At the r2SCAN level, P2O5 [C2/c] shows a bulk modulus B of 72 GPa. Measurements on P2O5 (amorphous) find a bulk modulus of 25.3 GPa.